amorphous SiO2 with 4.1 OH per nm², reaction [CHO2]* + HfCl4 → Cl* + [CHO2]HfCl3 at a full inhibitor layer of HCOOH (bound by HCOOH + OH* → CHO2* + H2O; 4.1 per nm²), less one molecule per cell,, 1.45 nm² cell / HSE06-D3(BJ)//r2SCAN+rVV10 (remark: not checked against measurements; an unconfirmed saddle; one patch of a glass that a learned potential made; the slab has a lower form) / apparent barrier (transition state vs. separated reactants) -0.31 eV / E<sub>a</sub> from the adsorbed state 0.77 eV
monoclinic InGaZnO<sub>4</sub> (space group #10), indium–oxygen divacancy (V<sub>In</sub>–V<sub>O</sub>), Ga and Zn ordered in rows, charge -1, on the O site with 1 Zn at 1.98 Å and 3 In at 2.15 to 2.17 Å and the In site with 6 O at 2.15 to 2.21 Å, atom: In with 5 O at 2.08 to 2.23 Å, 2.4 Å from the defect / PBEsol ΔSCF on r2SCAN geometries (remark: such values missed their lab check, which had only other elements) / In 3d core-level shift relative to the same site in the perfect crystal 0.09 eV / In 3d core-level shift with respect to the site-averaged pristine bulk value 0.07 eV